We ran r2SCAN on interstitial H near the interface of amorphous Al2O3 on amorphous SiO2 (2.5 Å into the amorphous Al2O3 from interface 2, bonded to 1 O at charge +1, bonded to 2 Al at charge -1) (remark: one site in one model; its depth differs with its charge; the same calculation in HSE06 missed its lab check) and found that its +1/-1 CTL referenced to the VBM of amorphous Al₂O₃ is 2.71 eV.